Calculated properties

We ran PW91 on B2 ScCd [Pm-3m] (at 1 GPa) and found that its volume is 21.7 Å³ per atom.
We ran DFT-PBE on a 2D slab of WMoS2Se2 (uniaxial strain ε_xx = +1.6%, x ∥ shortest lattice vector) (remark: without LO-TO splitting) and found that its top optical phonon is 397 cm⁻¹.